First-principles data

first transition state in the aqueous oxidation of the Ga-P bond of Ga(OH)2(H2O)-PH2 (a cluster model of GaP) by H2O2 with H3O⁺, 3 further explicit waters, etchant at 1 mol/L, its parts already together, multistep oxidation; at this point: 3 H transfers
functional: B3LYP-D4/C-PCM
length of the Ga–P bond to the leaving group: 2.343 Å
magnitude of the imaginary vibrational frequency: 1127 cm^-1